SnZrF6 (P2/c); rev-vdW-DF2; harmonic average of the effective mass of holes over crystal directions 1.324 m0
intermetallic Co<sub>3</sub>Al<sub>2</sub>Fe (P-3m1); MS2; calculated band gap 0.00 eV
TiSn<sub>3</sub>Se<sub>8</sub> (titanium tin selenide) (P-3m1); r2SCAN0; calculated largest energy gap near the Fermi level 1.366 eV; calculated energy separation between the highest filled and lowest empty states 1.366 eV
HfZrS<sub>4</sub> (hafnium zirconium sulfide) (P2<sub>1</sub>/m); r2SCAN+rVV10; harmonic average of the effective mass of holes over crystal directions 0.650 m0
SnS (Pnma), (010) surface, 8.0 Å film; LDA; VBM depth below vacuum 5.34 eV; vs experimental value: SnS (Pnma): ionisation energy 4.71 eV (single crystal, 300 K, XPS)
TiNb2MoSi8 (C222), neutral Nb vacancy, 24-atom cell; r²SCAN; D(E) averaged from about 0.4 eV below to about 0.4 eV above E<sub>F</sub> 0.325 states/eV per atom
ZnCdSSe (R3m), Cl replacing Se, sublattice concentration 1/7; LDA; unit-cell edge length a 4.033 Å; c-axis length 19.75 Å; average of the 4 shortest interatomic distances from the doping site 2.615 Å; relative change in volume per atom 1.556 %
Al<sub>2</sub>Ga<sub>2</sub>InScN<sub>6</sub> (Cm); GGA-PBEsol; harmonic average of the effective mass of holes over crystal directions 1.411 m0; formation energy referenced to the Cm phases of ScGa<sub>3</sub>Al<sub>2</sub>N<sub>6</sub> and ScIn<sub>3</sub>Al<sub>2</sub>N<sub>6</sub> 19.12 meV/atom